Calculated properties

1. Si₄GeC₃ in P4̄3m: PBE energy of mixing from SiGe and SiC in the F-43m structure 407.7 meV/atom
2. Si₂GeC in P4̄m2: PBEsol (remark: doubtful: the cell and its end members may not have kept one structure) energy of mixing from SiGe and SiC in the F-43m structure 433.2 meV/atom